Calculated properties

r²SCAN run on Ba2AuGa4Ge3 (space group P-4m2) finished: field gradient Vzz (Au) = -14.5 ×10²¹ V/m², field gradient's asymmetry (Au) = 0.00
r²SCAN run on Ba2Mg3Ag2 (space group C2/m) finished: field gradient Vzz (Ba) = -7.17 ×10²¹ V/m², field gradient's asymmetry (Ba) = 0.94, quadrupole coupling size (Ba) = 40.9 MHz, highest NQR line (Ba) = 23.2 MHz, field gradient Vzz (Ag) = 9.19 ×10²¹ V/m², field gradient's asymmetry (Ag) = 0.40
r²SCAN run on CeIrH6 (space group R-3m) finished: field gradient Vzz (Ir) = -3.89 ×10²¹ V/m², field gradient's asymmetry (Ir) = 0.00, quadrupole coupling size (Ir) = 76.7 MHz, highest NQR line (Ir) = 38.3 MHz
r²SCAN run on Y2CoPt4Ga3 (space group P-4m2) finished: field gradient Vzz (Co) = 0.41 ×10²¹ V/m², quadrupole coupling size (Co) = 4.20 MHz, highest NQR line (Co) = 0.901 MHz